First-principles data

At the PET-OMat-S (machine-learned potential) level, Ag3Cu3Sn2 (Amm2, #38) (-2% (010) biaxial strain) shows a cell volume per atom of 17.0 Å³ per atom.